Computed values

| compound | system | theory | remark | core-level Sb 3d binding-energy shift (relative to Sb on Si's site at charge +1) [eV] | initial-state part of the Sb 3d shift (relative to Sb on Si's site at charge +1) [eV] | final-state (screening) part of the Sb 3d shift (relative to Sb on Si's site at charge +1) [eV] |
|---|---|---|---|---|---|---|
| c-elemental silicon | antimony-gallium pair (Sb$_{\mathrm{Si}}$–Ga$_{\mathrm{Si}}$), charge 0, atom: Sb with 3 Si at 2.55 Å and 1 Ga at 2.60 Å, part of the defect | r2SCAN ΔSCF | such values missed their lab check, which had only other elements; one k-point can split like atoms by about 0.3 eV | -0.66 | -0.66 | 0.00 |